First-principles data

We ran PET-OMat-S (machine-learned potential) on a neutral Ta vacancy defect (next to 12 Mn and 4 Ta) in TaMn₃ (P3m1) (Ta-rich environment, 36 atoms per supercell) (remark: not the ground state) and found that its defect formation energy is 3.52 eV. When Sn₄GeSe₁₀ (C2/m) is calculated with r²SCAN+D3(BJ), the formation energy per atom is -0.38 eV atom⁻¹. We ran vdW-DF-cx on a (100) film of Cs2MoOF5 (about 10 Å thick ({110} on the underlying cubic axes), with Cl for the outermost F) and found that its maximum local spin moment is 0.804 Bohr magnetons. When NaLi2AgI4 (I-42m) is calculated with GGA-PBEsol, the cell volume per atom is 35.2 Å³/atom.